Computed values

formula & symmetry & case & experimental value & functional & result \\
\hline
Ti$_{4}$Cr$_{2}$FeLi$_{11}$O$_{18}$ & C2/m & - & - & r²SCAN+U & atomic volume 8.9 A^3/atom \\
MoFeGe & F-43m & - & - & r²SCAN+rVV10 & shear elastic modulus 108 GPa; modulus of elasticity 280 GPa \\
NbRuIn2Sn3 & Fmmm & - & - & r²SCAN & atomic volume 22.3 A^3/atom \\
V$_{5}$O$_{6}$(10-1) & C2/m & - & - & r²SCAN & E$_{surf}$ 1.36 J/m^2 \\
L12 PtNi$_{3}$ & Pm-3m & - & - & r²SCAN & FM stabilisation energy with both spin configurations on a common structure 84.9 meV per magnetic atom; shift in FM stabilisation energy relative to antiparallel order for each 1% of volume expansion 1.19 meV per magnetic atom; relative volume excess of the ferromagnetic state over the antiparallel spin state 0.53 %; FM/AFM ratio of local magnetic moment magnitudes 1.56 \\
AlBiO$_{4}$ & I4$_{1}$md & - & - & G0W0 with spin-orbit coupling & theoretical energy gap 1.73 eV \\
BiPtAlSe4 & P4/nmm & - & - & r²SCAN+rVV10 & net magnetization 0.00 Bohr magnetons per atom \\
Be$_{23}$Fe$_{4}$B$_{4}$ & R-3m & - & - & r²SCAN & shear elastic modulus 149 GPa; modulus of elasticity 344 GPa \\
GeWO$_{5}$ & P2$_{1}$2$_{1}$2$_{1}$ & - & - & r²SCAN+rVV10 & formation enthalpy -2.03 eV atom⁻¹ \\
Rb3MgInSn3 & P212121 & - & - & HSEsol & theoretical energy gap 1.27 eV \\
MoSnInCdO$_{6}$ & R3 & - & - & r²SCAN+U & mass per unit volume 7.12 g/cm^3 \\
D1a Ni$_{4}$W(121) & - & spin polarization neglected & - & r²SCAN & E$_{surf}$ 2.63 J/m^2 \\
epsilon-Fe$_{3}$Ge & - & - & - & r²SCAN & shear elastic modulus 56 GPa; modulus of elasticity 147 GPa \\
Rh$_{2}$Y$_{3}$Ge & C2/c & - & - & r²SCAN & mass per unit volume 6.88 g/cm^3; energy above the convex hull of competing phases 69 meV/atom; cohesive energy 5.39 eV atom⁻¹; density of states at the Fermi level 0.61 per eV per atom \\
Mn3Sn & Pm-3m & - & - & DFT-LDA & E(lowest collinear order) − E(unstrained order) 59.7 meV per magnetic atom \\
Al4SiC2 & P21/m & no spin & - & r²SCAN & atomic volume 13.2 A^3/atom \\
VCrPt4 & Pmmn & - & - & GGA-PBEsol & atomic volume 14.1 A^3/atom \\
calcium orthosilicate & P-42m & - & Ca2SiO4 (phase not stated): density = 3.28 g/cm³ (293 K) & r²SCAN & mass per unit volume 2.57 g/cm^3; energy above the convex hull of competing phases 219 meV/atom; cohesive energy 5.99 eV atom⁻¹ \\
CuAgK$_{4}$SiF$_{12}$ & P2/m & - & - & r²SCAN+U+rVV10 & net magnetization 0.00 Bohr magnetons per atom \\
InAl(BO3)2 & R-3 & - & - & r²SCAN & high-frequency dielectric constant ε$_{∞}$ (r2SCAN) 3.27 \\
Al$_{3}$InO$_{6}$ & R3 & - & - & r²SCAN & formation enthalpy -2.88 eV atom⁻¹ \\
CoMn$_{2}$Y & F-43m & - & - & r²SCAN & mass per unit volume 6.20 g/cm^3; energy above the convex hull of competing phases 234 meV/atom; cohesive energy 3.76 eV atom⁻¹; density of states at the Fermi level 0.70 per eV per atom \\
Ge$_{2}$MoO$_{7}$ & C2 & - & - & r²SCAN & incompressibility 89 GPa \\
Al$_{5}$CrTi$_{2}$ & P4/mmm & - & - & GGA-PBEsol & formation enthalpy -0.34 eV atom⁻¹ \\